Q: What does vdW-DF-cx give for rock-salt HfN?
A: The bulk modulus K is 281 GPa.
Measurements on it find a bulk modulus of 260 GPa.

Q: What does DFT (PBEsol) give for FeNiPdPt in P2/m, no. 10 (+4.5% uniaxial strain along [100], other dimensions held)?
A: The magnetization M is 1.12 μB per atom.

Q: What does DFT (PBE) give for PbFCl-type ClLaO (+1.5% biaxial strain in the (001) plane)?
A: The strain perpendicular to the (001) plane is -1.799 %.

Task: estimate the DFT (PBEsol) result for KO8Ru4 in I4/m, no. 87 (+0.5% uniaxial strain along [001]).
Answer: DOS within ~0.4 eV of E_F 0.692 states/eV per atom